DFT results

compound & symmetry & experiment & method & result \\
\hline
monoclinic Fe2O3 & C2/c & Fe2O3 (α (hematite), R-3c): density = 5.26 g/cm³ & r2SCAN+U+rVV10 & ρ 4.84 g/cm^3; E_compound − E_competing phases 57 meV/atom \\
orthorhombic K9V2P4F5 & Fmm2 & - & r2SCAN meta-GGA & ρ 2.19 g/cm^3; E_compound − E_competing phases 46 meV/atom; cohesive energy (E_coh) 3.49 eV per atom; DOS at the Fermi level 0.02 per eV per atom \\
tetragonal Fe2Ir2H & I4/mmm & - & r2SCAN meta-GGA & ρ 14.78 g/cm^3; E_compound − E_competing phases 73 meV/atom; cohesive energy (E_coh) 5.27 eV per atom; DOS at the Fermi level 0.34 per eV per atom \\
hexagonal LiMgP & P63mc & - & r2SCAN meta-GGA & ρ 1.91 g/cm^3; E_compound − E_competing phases 101 meV/atom; cohesive energy (E_coh) 3.02 eV per atom \\
Sc2Ta6Be2C9 & R-3m & - & r2SCAN meta-GGA & ρ 10.61 g/cm^3; E_compound − E_competing phases 84 meV/atom; cohesive energy (E_coh) 7.58 eV per atom; DOS at the Fermi level 0.27 per eV per atom \\
PuCrH9 & P-6m2 & - & r2SCAN meta-GGA & ρ 6.66 g/cm^3; E_compound − E_competing phases 91 meV/atom; cohesive energy (E_coh) 2.65 eV per atom \\
orthorhombic CsC2N3 & Ima2 & - & r2SCAN meta-GGA & ρ 2.60 g/cm^3; cohesive energy (E_coh) 5.15 eV per atom \\
rhombohedral MgIn2Te4 & R-3m & MgIn2Te4 (β-Cu2HgI4 type, I-42m): density = 5.39 g/cm³ & r2SCAN+rVV10 & ρ 5.34 g/cm^3; E_compound − E_competing phases 9 meV/atom; cohesive energy (E_coh) 3.04 eV per atom \\